With the RPA on formation and cohesion (on r²SCAN's orbitals), we obtain for tetragonal GaTiN2 (P4/mmm) (remark: from hcp Ti) a RPA-calculated E_form of -0.80 eV/atom.
With the RPA on formation and cohesion (on r²SCAN's orbitals), we obtain for LaFeCo (Imma) (remark: from ferromagnetic hcp Co) a RPA-calculated E_form of 0.091 eV/atom.
With the RPA on formation and cohesion (on r²SCAN's orbitals), we obtain for monoclinic LiSnF5 (C2/c) (remark: from white Sn) a RPA-calculated E_form of -2.75 eV/atom.